| formula | symmetry | system | theory | result |
|---|---|---|---|---|
| BaPtCuAl5 | Imm2 | - | DFT-r2SCAN | bulk modulus 78 GPa |
| AlGa$_7$Nb$_8$O$_{32}$ | Cm, monoclinic | - | r2SCANh | calculated band gap with spin-orbit coupling 4.91 eV; density 5.00 g/cm³; energy above competing phases 1 meV/atom |
| As$_2$BaCr$_2$ | I4/mmm, tetragonal | - | DFT-r2SCAN | shear modulus 30 GPa; Young's modulus 76 GPa |
| Ca$_2$GaO$_5$Sc | Ima2, orthorhombic | - | DD-RSH-CAM with spin-orbit coupling | calculated band gap 6.00 eV |
| Ra$_3$S$_7$Sn$_2$ | P2$_1$/c, monoclinic | - | r2SCAN+rVV10 | shear modulus 15 GPa; Young's modulus 39 GPa |
| trigonal ZnTc₂O₈ | P-3m1 | - | rev-vdW-DF2 | formation energy -1.50 eV/atom |
| Zn2Ge3O8 | P4332 | - | DFT-HSE06 | calculated least direct gap 4.63 eV |
| rosiaite-type strontium metaantimonate | - | - | DFT-r2SCAN | share of the equilibrium shape on {0001} 10.7 % |
| AcMg$_2$Si$_2$ | P4/mmm, tetragonal | - | DFT-r2SCAN | bulk modulus 66 GPa |
| PtSSn | P2$_1$3, cubic | - | r2SCAN+rVV10 | shear modulus 68 GPa; Young's modulus 174 GPa |
| C$_2$HfTa$_2$ | Immm, orthorhombic | (011) slab | DFT-PBEsol | surface energy 2.91 J/m2 |
| Ta$_2$Te$_3$ | C2/m, monoclinic | - | r2SCAN+D3 | density 9.42 g/cm³; energy above competing phases -21 meV/atom; states at Fermi level 0.31 per eV per atom |
| SnYZn | P6$_3$/mmc, hexagonal | - | DFT-r2SCAN | bulk modulus 71 GPa |
| Cd$_5$SeTe$_4$ | P3m1, trigonal | - | r2SCAN+rVV10 | volume 33.3 Å³/atom |
| beta-OsP4 | P-1 | - | DFT-HSE06 | formation energy -0.53 eV/atom |
| Rh$_5$Sc$_2$Si | Pbam, orthorhombic | - | DFT-r2SCAN | surface energy of the lowest termination of the easiest face 1.99 J/m² |